* MoCl5 on H-precovered Mo(321) (10.8 H/nm²), in-plane cell area 1.11 nm²: r²SCAN+rVV10//rev-vdW-DF2 (remark: the same calculation in rev-vdW-DF2 missed its lab check on clean surfaces; the layer rearranges into a higher form than its reference, and a lower one may exist; it may split as it lands; an adsorbed state may be short-lived) shift in adsorption energy vs. the clean surface (positive if weaker) 2.20 eV
* (CH3)2NNH2 adsorbed on Rh(111) with a precoverage of 7.9 NH nm⁻², in-plane cell area 1.01 nm²: r²SCAN+rVV10//rev-vdW-DF2 (remark: the same calculation in rev-vdW-DF2 missed its lab check on clean surfaces; the slab's lower magnetic state isn't used; it binds differently on the clean surface) shift in adsorption energy vs. the clean surface (positive if weaker) 1.24 eV
* H2 on O-precovered Ru(0001) (7.9 O/nm²), in-plane cell area 1.02 nm²: r²SCAN+rVV10//rev-vdW-DF2 (remark: the same calculation in rev-vdW-DF2 missed its lab check on clean surfaces; it may split as it lands) shift in adsorption energy vs. the clean surface (positive if weaker) 0.24 eV